Simulation summary

r2SCAN meta-GGA gives Cr6PdPtN2 (space group Fm-3m, No. 225) ([001]–[110] shear strain: +4.5%) a lowest optical phonon at the zone centre (negative if imaginary) of 103.5 cm⁻¹.
rVV10 gives SnGeBi2Te5 (space group R3m) (remark: without LO-TO splitting) a highest zone-center phonon of 161 cm⁻¹.